Simulation summary

Q: What does r2SCAN give for Cd1 Mg1 S2 (No. 115)?
A: The K/μ is 3.18, the speed of longitudinal sound waves is 4.95 km s⁻¹, the transverse speed of sound is 2.33 km s⁻¹, the average speed of sound is 2.62 km s⁻¹, the T_Debye is 271 K and the amorphous limit of the lattice thermal conductivity is 0.64 W/m·K.

Q: What does r2SCAN+rVV10 give for Cd2 Hg1 Se1 Te2 (No. 36)?
A: The K/μ is 3.47, the speed of longitudinal sound waves is 3.12 km s⁻¹, the transverse speed of sound is 1.42 km s⁻¹, the average speed of sound is 1.60 km s⁻¹, the T_Debye is 150 K and the amorphous limit of the lattice thermal conductivity is 0.33 W/m·K.

Task: estimate the r2SCAN result for LaMoPO (P4/nmm) (remark: metallic, and in good metals electrons carry most of the heat).
Answer: K/μ 2.51, speed of longitudinal sound waves 5.16 km s⁻¹, transverse speed of sound 2.63 km s⁻¹, average speed of sound 2.95 km s⁻¹, T_Debye 335 K and amorphous limit of the lattice thermal conductivity 0.84 W/m·K

Q: What does r2SCAN give for C1 Co2 P2 Sr2 (No. 12) (remark: metallic, and in good metals electrons carry most of the heat)?
A: The K/μ is 1.54, the speed of longitudinal sound waves is 5.39 km s⁻¹, the transverse speed of sound is 3.18 km s⁻¹, the average speed of sound is 3.53 km s⁻¹, the T_Debye is 405 K and the amorphous limit of the lattice thermal conductivity is 0.97 W/m·K.